Computed values

## Ti-doped monoclinic ZrO2 (P21/c) with 6.25% of cation sites substituted, stress-free, one quasi-random Zr30Ti2O64 cell
DFT-PBEsol results
remark: not checked against measurements
energy relative to the polar Pca21 phase: -55.8 meV per formula unit

## dried amorphous SiO2, with strained, exposed Si and 1.4 free OH per nm², reaction O-H* + HfCl4 → O-HfCl3* + HCl at a full inhibitor layer of butanethiol (bound by BuSH → C4H9S* + H*; 0.7 per nm²), 1.45 nm² cell
r2SCAN+rVV10 results
remark: one patch of a glass that a learned potential made; the slab has a lower form
Bader charge of the reacting O atom at the transition state: -1.47 e
Bader charge of the reacting H atom at the transition state: 0.50 e
Bader charge of the reacting Hf atom at the transition state: 2.48 e
Bader charge of the reacting Cl atom at the transition state: -0.53 e

## MoF6/Ge(100)-p(2×2), clean surface with buckled dimers, coverage 0.78 per nm², intact
r2SCAN+rVV10 results
remark: partly dissociated, with a bond stretched by over 18%; the gap nearly closes, so it's sensitive to the cell and method
deformation energy of the surface: 0.69 eV
deformation energy of the adsorbate: 2.44 eV
interaction energy of the deformed adsorbate and surface: -5.07 eV
nonlocal dispersion term of the adsorption energy: -0.28 eV

## amorphous phase of InGaZnO4 (270 K/ps quench), In atom (bonded to 6 O at 2.10 to 2.33 Å), defect-free, quenched sample 3
LAK on r2SCAN geometries results
remark: such values missed their lab check, which had only other elements; a learned potential made the glass; the sign means little, as η is near 1
quadrupole coupling C_Q of ¹¹⁵In: 152 MHz

## CH3NH2(a) → CH2NH2(a) + H(a) on the Si-terminated (112) face of the tetragonal polymorph of MoSi2
harmonic transition-state theory on r2SCAN+rVV10//rev-vdW-DF2 results
remark: the same calculation in rev-vdW-DF2 missed its lab check on barriers; the barrier may be too low, as DFT didn't follow the whole path
log10 of the forward rate constant in s⁻¹ (200 °C): -5.3
log10 of the forward rate constant in s⁻¹ (300 °C): -2.1
log10 of the forward rate constant in s⁻¹ (400 °C): 0.2
log10 of the backward rate constant in s⁻¹ (300 °C, per site at unit coverages): -1.9
log10 of the reaction probability per collision from the gas (300 °C): -7.1

## non-crystalline In-Ga oxide of metal composition In:Ga = 2:1, O atom (bonded to 3 In at 2.06 to 2.23 Å), defect-free, quenched sample 1
DFT (r2SCAN) results
remark: such values missed their lab check; a learned potential made the glass
quadrupole coupling C_Q of ¹⁷O: -2.99 MHz
field-gradient asymmetry η: 0.69

## H loss from SiH2N(C(CH3)(NCH3))(CH3)* to give SiHN(C(CH3)(NCH3))(CH3)* + H* on the Ni/Si-terminated (111) facet of NiSi
harmonic transition-state theory on r2SCAN+rVV10//rev-vdW-DF2 results
remark: the same calculation in rev-vdW-DF2 missed its lab check on barriers; the barrier may be too low, as DFT didn't follow the whole path
log10 of the forward rate constant in s⁻¹ (200 °C): 6.7
log10 of the forward rate constant in s⁻¹ (300 °C): 8.1
log10 of the forward rate constant in s⁻¹ (400 °C): 9.0

## adsorbed SiI4 on the clean (001) surface of C54-TiSi2, coverage 0.64 per nm², intact
r2SCAN+rVV10 results
remark: partly dissociated, with a bond stretched by over 18%; the thin slab distorts; the surface is metastable, as it has a lower form; at best metastable, as a reacted form is lower in r2SCAN+rVV10; a bond of the surface opens
net Bader charge on the adsorbate: -1.06 e
work function change on adsorption: 0.66 eV